Computed values

We ran RPBE on r2SCAN geometries on Hf on Ti's site at the stacking fault on (001) in TiSi2 in Fddd (with a shift of 1/4[110], axes b < a < c) (remark: not checked against measurements) and found that its ΔE_seg (site adjacent to the fault plane, nearest position, negative = segregation favored) is -0.043 eV and its segregation energy at the lowest-energy site near the fault (negative = bound) is -0.061 eV.
We ran HISS on oxygen interstitial defect in amorphous In-Ga-Zn oxide of metal composition In:Ga:Zn = 2:1:2 (at a site where it rests at charge 0 as a peroxide ion, with O bonded to Ga at 2.12 Å, In at 2.23 Å, and O bonded to Ga at 1.94 Å, Zn at 1.97 Å) (remark: a learned potential made the glass; not checked against measurements, and a related check on crystals missed; a single hole may be bound too weakly; one site in one model) and found that its correlation energy U including structural relaxation is -0.94 eV.
We ran r2SCAN-D4/SMD//B3LYP-D4 with no outer waters on the aqueous conversion of [Fe(C6H4O2)2(H2O)2]⁻ (distorted octahedral, sextet, ligand bound by 4 phenolic O) to [Fe(C6H4O2)2(H2O)]⁻ (trigonal bipyramidal, sextet, ligand bound by 4 phenolic O) (balanced by liquid water; ligand, in any protonation state: catecholate) (remark: not checked against measurements) and found that its standard Gibbs energy difference (products − reactants) at 25 °C is 9.4 kJ mol⁻¹.
When the reaction C3H9Si* + H2O → C3H10OSi + H* at a full inhibitor layer of (dimethylamino)trimethylsilane (bound by SiMe3(NMe2) + H* → SiC3H9* + C2H7N; 2.7 per nm²) on a-MoO3 with 4.1 OH/nm² (Mo native oxide model) (1.46 nm² periodic slab, gas held at 10 Pa) is calculated with transition-state theory on optB88-vdW//r2SCAN+rVV10 (remark: r2SCAN+rVV10 missed its lab check on layers' densities and losses; an approximate top, which may be no true saddle; one patch of a glass that a learned potential made; with estimated vibrations), the log10(k/s⁻¹) from the adsorbed state at 250 °C is 0.2.
We ran HSE06 on r2SCAN geometries on an In atom (bonded to 6 O; 3.61 Å from the defect) at an O vacancy (charge 0; the missing O was bonded to 2 In and 1 Ga; nearest metals Ga at 1.6 Å, In at 2.2 Å, In at 2.6 Å, Ga at 3.0 Å and In at 3.6 Å) in amorphous indium-gallium oxide (3:1 In:Ga) (remark: such values missed their lab check, which had only other elements; a learned potential made the glass) and found that its ¹¹⁵In nuclear quadrupole coupling constant (C_Q) is -107 MHz.
We ran rev-vdW-DF2 on r2SCAN+rVV10 geometries on single Ca atom on freestanding pristine monolayer 1T-TiS2 (remark: not checked against measurements) and found that its barrier to cross the sheet from its landing position is 4.26 eV.
We ran harmonic transition-state theory on r2SCAN+rVV10//rev-vdW-DF2 on the reaction MoF* → Mo* + F* on Mo(110) precovered with 10.7 F per nm² (slab area 1.12 × 10⁻¹⁴ cm² per cell) (remark: the same calculation in rev-vdW-DF2 missed its lab check on clean surfaces' barriers; the layer rearranges into a higher form than its reference, and a lower one may exist; the layer has a lower arrangement that the search missed; the saddle has no imaginary mode on a rigid slab) and found that its lg(k_fwd/s⁻¹) at 200 °C is 7.6, its lg(k_fwd/s⁻¹) at 300 °C is 8.4, its lg(k_fwd/s⁻¹) at 400 °C is 8.9 and its log10 of the reverse rate constant in s⁻¹ at 300 °C, per site at unit coverages is 11.2.
We ran PBE0-D3(BJ)/SMD//B3LYP-D4 on the reaction of SiHF(SiH3)2 with H2O2 in water to give SiHF(SiH3)(OSiH3) and H2O (undissociated species, c = 1 mol/L, pure H2O as implicit solvent only) (remark: checked against only a few measurements) and found that its ΔrG(25 °C) is -500.8 kJ mol⁻¹.
We ran r2SCAN on HSE06 geometries on silicon-site arsenic paired with silicon-site magnesium in low quartz (SiO2) (charge 0, spin 1/2, about C1 symmetry, nucleus: Mg with 4 O at 1.81 to 1.92 Å, part of the defect, 1.9 Å from the atom with the most spin) (remark: HSE06, which gave the structure, may spread the hole too far) and found that its CQ(²⁵Mg) is -17.9 MHz and its net spin within the atom's Voronoi cell is -0.007 electrons.
We ran PBEsol ΔSCF on r2SCAN+rVV10 geometries on a C atom (bonded to H, 2 C and Ru; one of 8 alike) of intact adsorbed RuCp2 on clean RuAl(110) surface (surface coverage 1.00 nm⁻²) (remark: not checked against measurements; at best metastable, as a reacted form is lower; the hole is probably overscreened in this small cell; a charge-transfer final state, so the main line may lie higher) and found that its ΔBE(C 1s) vs. C bonded to H, 2 C and Ru in RuCp2(g) after adding Φ of the adsorbate-free surface is -0.09 eV.
When substitutional F at the O site in amorphous InGaZnO4 (where the host O atom was bonded to Zn at 1.92, 1.95 and 2.22 Å and to In at 2.09 Å) is calculated with HSE06 (relaxed in HSE06) (remark: a learned potential made the glass; not checked against measurements; one site in one model), the reaction energy for filling the oxygen vacancy with ½F2 (charge state 0 → +1, Fermi level at the CBM, negative if favorable) is -4.36 eV and the reaction energy for filling the oxygen vacancy with ½F2 (charge state +2 → +1, Fermi level at the CBM, negative if favorable) is -4.79 eV.
We ran BEEF-vdW on rescaled rev-vdW-DF2 geometries on Mo in place of one Co atom 0.9 Å below the Co/Si-terminated CoSi(100) surface (remark: the same calculation in rev-vdW-DF2 missed its lab check on pure metals) and found that its segregation energy relative to the equivalent site 4.3 Å below the surface (negative if this site is favored) is -0.80 eV.
When the decomposition of adsorbed NH3 to adsorbed NH2 and adsorbed H on silicon-terminated TiSi(210) (indexed with b < c < a) is calculated with rev-vdW-DF2, the transition-state N–H bond length for the bond being broken is 1.55 Å, the TS imaginary mode frequency with a frozen slab (absolute value) is 927 cm^-1, the net charge on the adsorbate at the saddle point (Bader partitioning) is -0.57 e and the ΔE_ZPE‡ for the forward reaction is -0.23 eV.
When the initial uptake of Hf(NO3)4 with no inhibitor on clean Co(0001) surface versus an a-SiO2 surface with 4.1 OH groups per nm² (partial pressure of the precursor: 10 Pa) is calculated with transition-state theory on r2SCAN+rVV10 (no better than guessing on published processes) (remark: this method missed its lab check on sticking probabilities; first steps on ideal surfaces, not a film's selectivity; one patch of a glass that a learned potential made; the limits are for a further step that takes 1 s or no time; the slab has a lower form; this approach missed its lab check on selectivity; uptake on Co(0001) may be too high), the lower limit of log10 of the uptake-rate ratio Co(0001)/SiO2 at 150 °C is 0.0 and the upper limit of log10(R_Co(0001)/R_SiO2) for uptake at 150 °C is 1.8.
We ran r2SCAN+rVV10 on antipolar orthorhombic (Pbca) ZrO2 with La on 3.12% of the cation sites and Nb on 3.12% of the cation sites (stress-free, one quasi-random Zr30LaNbO64 cell) and found that its Bader charge of La (average) is 2.15 e, its Bader charge of Zr (average) is 2.69 e, its Bader charge of Nb (average) is 2.88 e and its Bader charge of O (average) is -1.34 e.
We ran HSE06 on r2SCAN geometries on a single interstitial Co atom in a-HfSiO4 (charge q = +1, EF − E_VBM = Eg/2, mean of the per-cell minimum-energy sites) (remark: not checked against measurements; a learned potential made the glass) and found that its solution energy relative to a free cobalt atom is -3.06 eV.